{"compound": "triclinic TaW₂MoTcO₁₅", "space_group": "P-1", "method": "r2SCAN meta-GGA", "calculated density [g cm⁻³]": 5.82, "formation energy with respect to competing phases [meV atom⁻¹]": 23, "cohesive energy [eV per atom]": 6.09}
{"compound": "Mn2Ti3O8", "space_group": "P4332", "system": "(210) surface", "method": "r2SCAN meta-GGA", "E_surf [J/m^2]": 1.03}
{"compound": "Na2CuAl3Si3", "space_group": "Imm2", "method": "r2SCAN meta-GGA", "modulus of rigidity (G) [GPa]": 30, "Young's modulus (Y) [GPa]": 75}
{"compound": "(1 1 2) tetragonal BaSnSb₂ surface", "space_group": "I4/mcm", "method": "r2SCAN+rVV10", "work function Φ [eV]": 3.78}
{"compound": "monoclinic Ni₁₆Ge₁₅Te", "space_group": "Pm", "method": "r2SCAN meta-GGA", "modulus of rigidity (G) [GPa]": 59, "Young's modulus (Y) [GPa]": 154}
{"compound": "Sr2Sn4Te2Se3S", "space_group": "P3m1", "method": "r2SCAN+rVV10", "net magnetic moment μ [Bohr magnetons per atom]": 0.00}
{"compound": "(3 1 1) cubic Ba₂BiAlO₆ surface", "space_group": "Fm-3m", "method": "r2SCAN+rVV10", "E_surf [J/m^2]": 1.04}
{"compound": "perovskite NdScO₃", "measured": "density = 6.122 g/cm³ (perovskite, from unit-cell volume)", "method": "r2SCAN meta-GGA", "calculated density [g cm⁻³]": 6.08, "formation energy with respect to competing phases [meV atom⁻¹]": -47}
{"compound": "(20-21) hexagonal KPt₃Ga₂ surface", "space_group": "P6/mmm", "method": "r2SCAN meta-GGA", "E_surf [J/m^2]": 1.05}
{"compound": "layered LiCrO₂", "space_group": "R-3m", "method": "r2SCAN meta-GGA", "modulus of rigidity (G) [GPa]": 87, "Young's modulus (Y) [GPa]": 215}
{"compound": "Li5TaMo5Se8", "space_group": "P1", "system": "neutral Se vacancy", "method": "r2SCANh", "vacancy-induced change in total magnetic moment [μ_B]": 0.00}
{"compound": "triclinic K₅In(CN₂)₃", "space_group": "P1", "method": "r2SCAN+rVV10", "net magnetic moment μ [Bohr magnetons per atom]": 0.00}
{"compound": "sinoite (Si₂ON₂)", "system": "Heᵢ center", "method": "r2SCAN meta-GGA", "binding energy of an extra helium atom to the host lattice [eV]": -0.33, "effective volume of one added helium atom [Å3]": 3.4, "change in total cell magnetisation on addition of one helium atom [μ_B]": 0.00}
{"compound": "orthorhombic GeIrO₄", "space_group": "Cmmm", "method": "r2SCAN meta-GGA", "modulus of rigidity (G) [GPa]": 117, "Young's modulus (Y) [GPa]": 306}
{"compound": "monoclinic LiMgFeCr₂VO₈", "space_group": "C2/m", "method": "r2SCAN meta-GGA", "calculated density [g cm⁻³]": 4.27, "formation energy with respect to competing phases [meV atom⁻¹]": 51, "cohesive energy [eV per atom]": 5.43}
{"compound": "Mo3NiPt2", "space_group": "Cmmm", "system": "(111) surface", "method": "r2SCAN meta-GGA", "work function Φ [eV]": 4.34}
{"compound": "(2 4 -1) monoclinic Mo₁₅N₁₆ surface", "space_group": "Cm", "method": "r2SCAN meta-GGA", "E_surf [J/m^2]": 2.24}
{"compound": "rhombohedral LaLu(BO₃)₂", "space_group": "R-3", "method": "r2SCAN meta-GGA", "net magnetic moment μ [Bohr magnetons per atom]": 0.00}
{"compound": "trigonal Ni₂In₂Ga", "space_group": "P-3m1", "method": "r2SCAN meta-GGA", "incompressibility [GPa]": 119}
{"compound": "rhombohedral C₄H₂B₃N₃", "space_group": "R3m", "method": "r2SCAN+rVV10", "net magnetic moment μ [Bohr magnetons per atom]": 0.00}
{"compound": "orthorhombic WFeB₂", "space_group": "Pmc2₁", "method": "r2SCAN meta-GGA", "calculated band gap [eV]": 0.00}
{"compound": "orthorhombic KTlSO₄", "space_group": "Pnma", "method": "DFT (PBEsol)", "net magnetic moment μ [Bohr magnetons per atom]": 0.00}
{"compound": "(1 1 -1) monoclinic Cs₄Pr₆OsI₁₃ surface", "space_group": "C2/m", "method": "r2SCAN+rVV10", "E_surf [J/m^2]": 0.24}
{"compound": "rock-salt BaTe", "space_group": "Fm-3m", "measured": "formation enthalpy = -269.6 kJ/mol", "method": "r2SCAN+rVV10", "E_form [eV per atom]": -2.11}